First-principles data

[PET-OMAD-S (machine-learned potential)] LaTeF (P4/nmm): min. optical phonon freq. at Γ (imag. as negative) = 77.19 cm⁻¹
[r2SCAN] Ba2NF (R-3m, no. 166), (0001)-plane biaxial strain: +2.4%: min. optical phonon freq. at Γ (imag. as negative) = 36.39 cm⁻¹
[PET-MAD-S 1.6 (machine-learned potential)] GaAlBSb3 (C222_1, no. 20): min. optical phonon freq. at Γ (imag. as negative) = 69.91 cm⁻¹, isotropic average of the lattice thermal conductivity tensor at room temperature = 31.49 W m-1 K-1, orientation-averaged phonon thermal conductivity at room temperature for isotopically pure material = 32.34 W m-1 K-1
[r2SCAN] NiP (Cmcm), on the lattice of MoP: min. optical phonon freq. at Γ (imag. as negative) = -171.1 cm⁻¹
[r2SCAN] Ba2CaRuSe6 (I4/m, no. 87): min. optical phonon freq. at Γ (imag. as negative) = -112.8 cm⁻¹
[PBEsol] PdSb2 (Fm-3m, no. 225): min. optical phonon freq. at Γ (imag. as negative) = 121.4 cm⁻¹
[HSE06] PtTe5 (P2/m), +2.25% shear strain between [010] and [100]: min. optical phonon freq. at Γ (imag. as negative) = 23.68 cm⁻¹
[r2SCAN] LaBi2O4Br (P4/mmm, no. 123): min. optical phonon freq. at Γ (imag. as negative) = 53.08 cm⁻¹, isotropic average of the lattice thermal conductivity tensor at room temperature = 5.369 W m-1 K-1, in-plane (⊥ c) lattice thermal conductivity at room temperature = 7.510 W m-1 K-1, orientation-averaged phonon thermal conductivity at room temperature for isotopically pure material = 5.387 W m-1 K-1